First-principles data

At the r²SCAN+rVV10 level, hexagonal BaPdTe [P63/mmc] shows an electron DOS mass m_de of 1.4 m_e, a N_c at room temperature of 4.1e+19 cm^-3, an energy difference between the first and second conduction bands of 0.13 eV, a hole effective mass of 0.20 m_e, a density of states effective mass of holes of 0.40 m_e and an effective density of states in the valence band at room temperature of 6.4e+18 cm^-3.
According to r²SCAN+rVV10, BaSb2S4 [P21/c] has an electron DOS mass m_de of 1.5 m_e, a N_c at room temperature of 4.8e+19 cm^-3, an energy difference between the first and second conduction bands of 0.00 eV, a hole effective mass of 1.8 m_e, a density of states effective mass of holes of 2.7 m_e and an effective density of states in the valence band at room temperature of 1.1e+20 cm^-3.
At the DFT (r2SCAN) level, monoclinic Ce(AsO4)Cl [C2/m] shows an electron DOS mass m_de of 38 m_e, a N_c at room temperature of 5.9e+21 cm^-3, an energy difference between the first and second conduction bands of 0.00 eV, a hole effective mass of 2.0 m_e, a density of states effective mass of holes of 9.2 m_e and an effective density of states in the valence band at room temperature of 7e+20 cm^-3.
According to r²SCAN+U+rVV10, tetragonal Rb3MnCl7 [P4/mbm] has an electron DOS mass m_de of 4.6 m_e, a N_c at room temperature of 2.5e+20 cm^-3, an energy separation to the next conduction band of the same spin of 0.00 eV, an energy of the opposite-spin conduction band minimum above the CBM of 1.75 eV, a hole effective mass of 8.2 m_e and a density of states effective mass of holes of 16 m_e.
According to DFT (r2SCAN), monoclinic Rb3NpGe2O8 [C2/m] has an electron DOS mass m_de of 10 m_e, a N_c at room temperature of 8e+20 cm^-3, an energy separation to the next conduction band of the same spin of 0.00 eV, an energy of the opposite-spin conduction band minimum above the CBM of 0.60 eV, a hole effective mass of 6.6 m_e and a density of states effective mass of holes of 5.3 m_e.
At the r²SCAN+U level, orthorhombic BiMoO4 [Pnc2] shows an electron DOS mass m_de of 2.9 m_e, a N_c at room temperature of 1.2e+20 cm^-3, an energy separation to the next conduction band of the same spin of 0.00 eV, a hole effective mass of 2.9 m_e, a density of states effective mass of holes of 4.0 m_e and an effective density of states in the valence band at room temperature of 2e+20 cm^-3.
According to r²SCAN+rVV10, triclinic C6H7NO2 [P-1] has an electron DOS mass m_de of 4.4 m_e, a N_c at room temperature of 2.3e+20 cm^-3, an energy difference between the first and second conduction bands of 0.30 eV, a hole effective mass of 3.4 m_e, a density of states effective mass of holes of 3.5 m_e and an effective density of states in the valence band at room temperature of 1.7e+20 cm^-3.
According to r²SCAN+rVV10, KCrP2Se4S3 [C2] has an electron DOS mass m_de of 5.4 m_e, a N_c at room temperature of 3.2e+20 cm^-3, an energy separation to the next conduction band of the same spin of 0.05 eV, a hole effective mass of 4.5 m_e, a density of states effective mass of holes of 3.9 m_e and an effective density of states in the valence band at room temperature of 2e+20 cm^-3.
At the DFT (r2SCAN) level, tetragonal ThV4O12 [I41/acd] shows an electron DOS mass m_de of 11 m_e, a N_c at room temperature of 8.9e+20 cm^-3, an energy difference between the first and second conduction bands of 0.00 eV, a hole effective mass of 19 m_e, a density of states effective mass of holes of 20 m_e and an effective density of states in the valence band at room temperature of 2.2e+21 cm^-3.
At the DFT (r2SCAN) level, InRuO4 [P21/c] shows an electron DOS mass m_de of 5.4 m_e, a N_c at room temperature of 3.2e+20 cm^-3, an energy separation to the next conduction band of the same spin of 0.00 eV, a hole effective mass of 4.0 m_e, a density of states effective mass of holes of 10 m_e and an effective density of states in the valence band at room temperature of 8.2e+20 cm^-3.
According to DFT (r2SCAN), orthorhombic KTa5O13 [Pbcm] has an electron DOS mass m_de of 6.9 m_e, a N_c at room temperature of 4.5e+20 cm^-3, an energy difference between the first and second conduction bands of 0.00 eV, a hole effective mass of 3.5 m_e, a density of states effective mass of holes of 5.4 m_e and an effective density of states in the valence band at room temperature of 3.2e+20 cm^-3.
According to r²SCAN+U, orthorhombic Mg14CrVO16 [Pmmm] has an electron DOS mass m_de of 4.3 m_e, a N_c at room temperature of 2.3e+20 cm^-3, an energy separation to the next conduction band of the same spin of 0.15 eV, a hole effective mass of 2.1 m_e, a density of states effective mass of holes of 3.8 m_e and an effective density of states in the valence band at room temperature of 1.8e+20 cm^-3.